Crystal & Symmetry & Case & Method & Density of states N(E) averaged over approximately EF ± 0.4 eV [states/eV per atom] \\
\hline
CoNi3Ge4 & Pm, No. 6 & neutral missing Co atom (v_Co), 32-atom cell & r2SCAN & 0.320 \\